Simulation summary

Q: What does r²SCAN give for an O atom (bonded to 4 In; 1.70 Å from the defect) at an O vacancy (charge +2; the missing O was bonded to 3 In; nearest metals In at 2.0 Å, In at 2.1 Å, In at 2.2 Å, In at 3.4 Å and In at 3.6 Å) in amorphous form of In₂O₃ (remark: such values missed their lab check; a learned potential made the glass)?
A: The ¹⁷O C_Q is -2.86 MHz and the electric-field-gradient (EFG) asymmetry η is 0.88.